formula  symmetry  system  functional  remark  result
tetragonal Ba₂MgZn₃Al₄  #115  neutral interstitial aluminum (Alᵢ), 30-atom supercell  r²SCAN  -  density of states within about 0.4 eV of the Fermi level 0.378 states/eV per atom
Ir2Co  C2/m  (100) surface, 4.7 Å film  BLYP  -  magnetic moment 0.54 μB/atom
tetragonal Nb₄WSi₃  #140  (1 0 0) facet, film thickness 9.9 Å  HSE  doubtful: it includes the strain energy of another functional's geometry  surface energy 2.79 J/m2
monoclinic PbSnSSe  #12  -  r²SCAN  doubtful: the cell's symmetry or starting geometry may have kept it from a lower structure  volume 27.0 Å³/atom